Within DD-RSH-CAM with spin-orbit coupling, SrAl2O4 (P21) is found to have a calculated excess of the least direct gap over the band gap by DD-RSH-CAM of 0.09 eV.

KAlO2 (I-42d) was studied in DD-RSH-CAM, where its calculated excess of the least direct gap over the band gap by DD-RSH-CAM equals 0.00 eV.

SnCdK₂O₄ (No. 5) was studied in DD-RSH-CAM with spin-orbit coupling, where its calculated excess of the least direct gap over the band gap by DD-RSH-CAM equals 0.00 eV.

Within DD-RSH-CAM with spin-orbit coupling, TiPb₃O₅ (No. 4) is found to have a calculated excess of the least direct gap over the band gap by DD-RSH-CAM of 0.25 eV.

Within DD-RSH-CAM, TmBiO3 (R3c) (remark: 4f levels left out) is found to have a calculated excess of the least direct gap over the band gap by DD-RSH-CAM of 0.16 eV.

TiC₂O₆ (No. 205) was studied in DD-RSH-CAM, where its calculated excess of the least direct gap over the band gap by DD-RSH-CAM equals 0.00 eV.

Within DD-RSH-CAM with spin-orbit coupling, SnAg₂Cl₆ (No. 148) is found to have a calculated excess of the least direct gap over the band gap by DD-RSH-CAM of 0.06 eV.

AgYBaSe₃ (No. 63) was studied in DD-RSH-CAM with spin-orbit coupling, where its calculated excess of the least direct gap over the band gap by DD-RSH-CAM equals 0.34 eV.

ZnMg₂O₃ (No. 71) was studied in DD-RSH-CAM with spin-orbit coupling, where its calculated excess of the least direct gap over the band gap by DD-RSH-CAM equals 0.41 eV.

Within DD-RSH-CAM with spin-orbit coupling, LaCuW2O8 (P-1) is found to have a calculated excess of the least direct gap over the band gap by DD-RSH-CAM of 0.03 eV.

Within DD-RSH-CAM with spin-orbit coupling, MoZnTeO₆ (No. 18) is found to have a calculated excess of the least direct gap over the band gap by DD-RSH-CAM of 0.13 eV.

Al₂SbP (No. 122) was studied in DD-RSH-CAM with spin-orbit coupling, where its calculated excess of the least direct gap over the band gap by DD-RSH-CAM equals 0.00 eV.

Within DD-RSH-CAM with spin-orbit coupling, GaN₅O₁₄ (No. 82) is found to have a calculated excess of the least direct gap over the band gap by DD-RSH-CAM of 0.02 eV.

Within DD-RSH-CAM with spin-orbit coupling, Ga₂TeSe₂ (No. 9) is found to have a calculated excess of the least direct gap over the band gap by DD-RSH-CAM of 0.00 eV.

InSbS (C2/m) was studied in DD-RSH-CAM with spin-orbit coupling, where its calculated excess of the least direct gap over the band gap by DD-RSH-CAM equals 0.35 eV.

Within DD-RSH-CAM with spin-orbit coupling, M'-LuTaO4 (P2/c) is found to have a calculated excess of the least direct gap over the band gap by DD-RSH-CAM of 0.32 eV.